[PET-OMAD-S (machine-learned potential)] Ga3AlN4 in P3m1: formation energy = -0.83 eV atom⁻¹